Simulation summary

compound & functional & result \\
\hline
Co/Si-terminated CoSi2(110) with one Si atom in the outermost plane replaced by Ta & rev-vdW-DF2 & height h of Ta above the top atoms of the bare surface 0.17 Å; off-center displacement of Ta 0.22 Å; nearest Ta–Co separation 2.36 Å; nearest Ta–Si separation 2.65 Å; QTAIM charge of Ta 1.05 e; maximum host-atom displacement 0.14 Å \\
substitutional Ta on the Si site 2.3 Å below the Mo/Si-terminated (110) surface of tetragonal MoSi2 & rev-vdW-DF2 & height h of Ta above the top atoms of the bare surface -2.10 Å; off-center displacement of Ta 0.17 Å; nearest Ta–Mo separation 2.54 Å; nearest Ta–Si separation 2.65 Å; QTAIM charge of Ta 0.86 e; maximum host-atom displacement 0.28 Å \\